When an Ar interstitial defect in RhSi [Pnma] (Ar kicks one Si atom off its site and occupies it, Ar pressure of 1 bar, assuming no compound formation) is calculated with RPBE on rescaled r²SCAN geometries (remark: not checked against measurements; the small cell strains the interstitial, raising its energy), the log₁₀ solubility of Ar (Ar/host atomic ratio) at 100 °C is -132.3, the log₁₀ solubility of Ar (Ar/host atomic ratio) at 400 °C is -76.5 and the log₁₀ solubility of Ar (Ar/host atomic ratio) at 800 °C is -50.6.